DFT results

When the recoil ejection of H from the surface of initially clean Ru(0001) with 4.0 H atoms added per nm² (kick along the outward normal to the H atom, which has 3 H-Ru bonds to the surface and is outermost, 0.76 nm² cell at 0 K) is calculated with DFT (r2SCAN) (remark: this method missed its lab check on differences between elements' cohesive energies), the unrelaxed removal energy of neutral H (all atoms fixed) is 3.02 eV.
We ran optB88-vdW//rev-vdW-DF2 on *CH3N(CH2)CH2 → *CH3N(CH)CH2 + *H on the Al/Rh-terminated RhAl(110) facet (remark: the same calculation in rev-vdW-DF2 missed its lab check) and found that its reaction barrier measured from the adsorbed reactant is 0.89 eV.
When the reaction PH3(g) → PH2* + H* (dissociative adsorption; PH2 goes to the Si rest atom and H to the Si adatom) at an adatom and the nearest rest atom (bare Si and bare Si) on clean silicon (111) surface with a 2×2 array of adatoms (1.54 nm² cell) is calculated with transition-state theory on rev-vdW-DF2//r²SCAN+rVV10 (remark: r2SCAN+rVV10 missed its lab check on barriers; the path was followed in a higher electronic state; the surface has already gained unpaired spins), the log10 of the rate constant in s⁻¹ from the adsorbed state at 400 °C is 11.5, the log10 of the rate constant in s⁻¹ from the adsorbed state at 600 °C is 11.6 and the log10 of the rate constant in s⁻¹ from the adsorbed state at 800 °C is 11.6.
When NO adsorbed on the W(110) surface is calculated with rev-vdW-DF2 (remark: this method missed its lab check; some starts fell apart, so it may be short-lived), the adsorbate binding energy (negative = attractive) is -3.78 eV and the E_form (ref. NH3(g), H2O(g), H2(g)) is 0.43 eV.
When N on O's site in amorphous In-Ga oxide (In:Ga = 1:1) (at an O site originally bonded to Ga at 1.84 Å, Ga at 1.86 Å, In at 2.08 Å) is calculated with HISS (remark: a learned potential made the glass; not checked against measurements, and a related check on crystals missed; one site in one model), the (+1/-1) level's depth below the conduction band minimum is 0.85 eV and the (+1/-1) level relative to the valence band maximum is 2.76 eV.
When gaseous InCl(NEt2) (name: chloro(diethylamido)indium) is calculated with ωB97X-D3(BJ), the Hirshfeld atomic charge of In is 0.24 e, the Hirshfeld atomic charge of Cl is -0.40 e, the stockholder (Hirshfeld) charge of the diethylamido ligand is 0.16 e, the Hirshfeld spin population on the In atom is 0.01, the Hirshfeld spin population on the Cl atom is 0.02 and the integrated Hirshfeld spin density on the diethylamido ligand is 0.97.
When gaseous Cu(OH)(dmap) (name: (1-dimethylamino-2-propoxo)(hydroxo)copper) is calculated with r²SCAN-D4//ωB97X-D3(BJ) (remark: not checked against measurements), the VIE is 7.93 eV.
When the gas-phase reaction SnCl(NH2)3 → Sn(NH2)3 + Cl is calculated with a collision-limit estimate on PBE0-D3(BJ) (remark: not checked against measurements), the log10 of an upper bound on the high-pressure rate constant in s⁻¹ at 200 °C is -24.8, the log10 of an upper bound on the high-pressure rate constant in s⁻¹ at 300 °C is -17.5 and the log10 of an upper bound on the high-pressure rate constant in s⁻¹ at 400 °C is -12.4.
We ran scalar-relativistic LDA on the hafnium–osmium neutral-atom pair in isolation (lowest electronic state found, classical scattering by the repulsive part of the potential, by centre-of-mass energy) (remark: not checked against measurements) and found that its transport cross-section σtr at E = 100 eV is 4.87 Å², its transport cross-section σtr at E = 300 eV is 3.41 Å², its transport cross-section σtr at E = 1000 eV is 2.11 Å² and its transport cross-section σtr at E = 3000 eV is 1.26 Å².
We ran ωB97M-V without VV10//ωB97X-D3(BJ) on gaseous Al(CF3)2 (name: bis(trifluoromethyl)aluminium) (remark: not checked against measurements) and found that its α_iso (static, electronic) is 9.74 Å³.
When the TiN/o-Hf0.5Zr0.5O2/TiN stack in short circuit ((001)-oriented Pca2_1 film, Ti-terminated (111) electrodes) (8 cation planes thick, ordered alloy, rock-salt TiN strained to fit the film, abrupt single-domain model, polarization counted from cubic fluorite, with 1/2 F added for each outermost cation at its top interface, polarized away from the top interface) is calculated with TASK on r²SCAN+rVV10 geometries (remark: not checked against measurements; the reference film became distorted at an interface), the Φn(top interface) − Φn(stoichiometric top interface) is -0.35 eV.
We ran RPBE on r²SCAN geometries on Ru incorporated on the O sublattice in Ir1 O2 (P4_2/mnm, No. 136) (remark: not checked against measurements) and found that its solution energy of Ru relative to bulk Ru and O2 is 5.85 eV.
We ran optB88-vdW//rev-vdW-DF2 on the reaction CH3C* → CH3* + C* on Si-terminated PtSi(011) (axes b < a < c) (remark: the same calculation in rev-vdW-DF2 missed its lab check; the surface itself rearranges) and found that its reaction barrier measured from the adsorbed reactant is 2.81 eV.
When Ir1 Li1 (P-6m2, No. 187) (r2SCAN structure) is calculated with hybrid DFT (HSE06), the ballistic conductance per unit area across the (0001) plane is 0.0629 ×10¹⁵ S/m², the ballistic conductance per unit area across the (10-10) plane is 1.14 ×10¹⁵ S/m², the ballistic conductance per unit area across the (11-20) plane is 1.20 ×10¹⁵ S/m² and the ballistic conductance per unit area across the (10-11) plane is 1.01 ×10¹⁵ S/m².
We ran r²SCAN with semicore states on a Zn atom (bonded to 4 O at 1.92 to 2.04 Å) in InGaZnO4 (amorphous) (defect-free, quenched sample 3) (remark: such values missed their lab check; a learned potential made the glass) and found that its nuclear quadrupole coupling constant C_Q of ⁶⁷Zn is 18.7 MHz.
When gaseous In(C2H5)(CH3)2 is calculated with ωB97X-D3(BJ), the molecular dipole moment is 0.13 D.
We ran optB88-vdW//rev-vdW-DF2 on *SiH3 → *SiH2 + *H on the Co/Si-terminated CoSi(100) facet (remark: the same calculation in rev-vdW-DF2 missed its lab check) and found that its reaction barrier measured from the adsorbed reactant is 0.25 eV.
When gaseous TaHCl3⁺ (singlet, cation of: trichlorohydridotantalum) is calculated with ωB97X-D3(BJ), the Ta–H separation is 1.730 Å, the Ta–Cl interatomic distance (central atom to ligand) is 2.195 Å, the ∠Cl–Ta–Cl is 114 degrees and the Cl–Ta–H interatomic angle is 104 degrees.
We ran HSE06-D3(BJ)//r²SCAN+rVV10 on the reaction Si* + F* + HNMe2(g) → Si(NMe2)* + HF(g) at a top Si atom (originally bonded to 3 O and 1 F) on amorphous SiO2 with 4.1 F per nm² (1.45 nm² cell) (remark: not checked against measurements; a state may be metastable; one patch of a glass that a learned potential made) and found that its reaction energy ΔE for taking up the ligand is 0.64 eV.
When the reaction Ti(NH3)Br* → Ti(NH3)* + Br* on N/Ti-terminated TiN(100) is calculated with RPBE//rev-vdW-DF2 (remark: this method puts whole depositions too far uphill), the reaction energy with each species adsorbed separately is 1.06 eV.
We ran HSE06-D3(BJ)//r²SCAN+rVV10 on the reaction Sn* + 4 F* + 3 SiCl4(g) → Sn vacancy + SnFCl3(g) + 3 SiFCl3(g) at a top Sn atom (originally bonded to 6 F) on SnF4(001) (1.65 nm² cell) (remark: r2SCAN+rVV10 missed its lab check on which materials etch) and found that its overall reaction energy, normalized per atom removed is 1.34 eV.
We ran r²SCAN + Landauer transport on the Al-rich (1 0 0) antiphase boundary with displacement vector 1/2[1 -1 1] in CsCl-type NiAl (remark: this method missed its lab check on pure metals' clean boundaries) and found that its area-normalized resistance is 0.557 fΩ m², its mean probability of electron backscattering at the interface is 35.4 % and its ballistic Landauer conductance per unit area is 0.6365 ×10¹⁵ S/m².
When Pca21-phase ZrO2 doped with 6.25% Gd and 6.25% Sc (cation-site basis) and containing 3.12% compensating O vacancies (O-site basis) (stress-free, one quasi-random Zr28Gd2Sc2O62 cell) is calculated with r²SCAN+rVV10 (remark: a more distorted form of the stress-free polar phase is lower), the effective coordination number of gadolinium is 6.7, the mean bond distance of Gd to its bonded neighbours is 2.315 Å, the effective coordination number of zirconium is 6.5, the mean bond distance of Zr to its bonded neighbours is 2.140 Å, the effective coordination number of scandium is 6.1 and the mean bond distance of Sc to its bonded neighbours is 2.125 Å.
We ran DD-RSH-CAM on Zn incorporated on the Ga sublattice in Ga1 N1 (remark: this method missed its lab check) and found that its (0/-1) level relative to the valence band maximum is 0.68 eV and its (0/-1) level's depth below the conduction band minimum is 2.96 eV. In the lab, Ga1 N1 (P63mc) shows a defect level above the valence band of 370 meV (for Zn, acceptor). In the lab, Ga1 N1 (wurtzite, P63mc) shows a defect level above the valence band of 0.34 eV (for Zn, acceptor, Ga site).
We ran r²SCAN ΔSCF on r²SCAN+rVV10 geometries on a surface Zr atom (bonded to 6 O, and to N of the adsorbate; 0.8 Å below the adsorbate-free surface's top heavy atom; one of 2 alike) beside intact adsorbed Hf(NEtMe)4 on bare (-111) surface of monoclinic ZrO2 (coverage 0.75 per nm²) (remark: its lab check passed, but had no case like this; less sure for a transition metal in a compound) and found that its Zr 3d5/2 BE shift from the substrate signal is -0.30 eV, its initial-state Zr 3d5/2 chemical shift referenced to the substrate signal is -0.24 eV and its final-state term of ΔEB(Zr 3d5/2) relative to the substrate peak is -0.06 eV.
When combined attack by HF(aq) and H3O⁺(aq) on the SiON model cluster Si(OSiH3)2(NH2)-OSiH3 with rupture of the Si–O bond (3 further explicit waters, etchant at 1 mol/L, its parts already together, associative path) is calculated with LC-ωPBE-D3(BJ)/SMD//B3LYP-D4 (remark: this method missed its lab check; probably overstates the barrier, as another protonated group would leave first), the Δ‡G at 25 °C (greatest increase from the reactants or any preceding local minimum) is 40.6 kJ mol⁻¹ and the lg(k/s⁻¹) per bond from Eyring theory at 25 °C and c(preassociated etchant) = 1 mol/L is 5.7.
We ran PBE0-D3(BJ)/SMD//B3LYP-D4 on HF2⁻ attack in water that cleaves the Si–O bond of Si(OH)3-OGe(OH)3 (a molecular model of SiGe oxide) (3 further explicit waters, etchant at 1 mol/L, associative path) (remark: this method missed its lab check) and found that its complexation free energy at 25 °C (reactant complex minus separated reactants) is -4.8 kJ mol⁻¹, its ΔG at 25 °C from the separated reactants to the first transition state (Si–F bond formation with hydrogen transfer) is 43.3 kJ mol⁻¹, its Gibbs free energy of the first intermediate (adduct) relative to the separated reactants at 25 °C is 18.5 kJ mol⁻¹, its Gibbs free energy of the second transition state (H transfer) relative to the separated reactants at 25 °C is 29.8 kJ mol⁻¹, its ΔG(IM2) relative to isolated reactants (adduct, T = 25 °C) is 30.5 kJ mol⁻¹ and its ΔG‡ for Si-O bond cleavage via TS3 measured from the separated reactants at 25 °C is 33.7 kJ mol⁻¹.
When random vacancies on the Al sublattice of Al1 Pt1 (P2_13, No. 198) (6.2 per 100 lattice sites, or 12% of the Al sites) is calculated with DFT-PBEsol, the d_min(Al–Al) is 2.85 Å, the minimum interatomic distance r_min for Al-Pt pairs is 2.47 Å and the d_min(Pt–Pt) is 2.79 Å.
When a surface Ir atom (bonded to 9 Ir, and to Ru of the adsorbate; 0.1 Å above the adsorbate-free surface's top heavy atom; one of 3 alike) beside the adsorbed product of the step RuCp2 → Ru(C5H5)* + C5H5* on adsorbate-free Ir (111) facet (coverage 0.98 per nm²) is calculated with r²SCAN on r²SCAN+rVV10 geometries (remark: the product may have lower forms), the ground-state q_Bader(Ir) is -0.13 e and the Bader charge of Ir with the core hole (hole charge included) is -0.29 e.
We ran PBEsol (partly with r²SCAN force constants) + T-matrix and Boltzmann transport on Mg incorporated on the Ga sublattice in Ga1 P1 (charge -1, no free-carrier scattering, 1e20 defects/cm³) (remark: the same calculation in r2SCAN missed its lab check on dopants that give free carriers; the defect's scattering is probably a little low) and found that its phonon thermal conductivity at room temperature with defect-induced force-constant changes but no mass difference is 51.2 W/(m·K).
When the 60° perfect dislocation in Al1 As1 (F-43m, No. 216) (Burgers vector 1/2⟨110⟩, line along ⟨110⟩, glide plane (111), core structure: glide set, with a 5/7 ring and a single period, dipole array with cores 20 Å apart) is calculated with dielectric-dependent r²SCAN hybrid on r²SCAN geometries (remark: not checked against measurements), the E/L (core + elastic), Al/As core average is 1.069 eV/Å.
We ran DFT (LDA) on Fe:HfO2 in the antipolar Pbca phase, 18.8 cation% Fe, with compensating V_O on 4.69% of O sites (stress-free, one quasi-random Hf26Fe6O61 cell) (remark: not checked against measurements) and found that its energy relative to the polar o-phase (Pca2_1) is -11.2 meV per formula unit.